ordered In0.5Ga0.5Se (P-3m1, #164), 2D sheet, 2-layer slab; LDA; electron affinity: 4.8 eV
BiAu2SbTe4 (P1, #1), neutral vacant Au site (site 1 of 2), vs. pure elements, 32 atoms/cell; PBE+D3(BJ) (remark: doubtful: it includes the strain energy of another functional's geometry); formation energy: 0.5 eV